{"compound": "HfNb2TiC4", "space_group": "P2/m", "method": "PET-OMat-S (machine-learned potential)", "volume [Å³ per atom]": 11}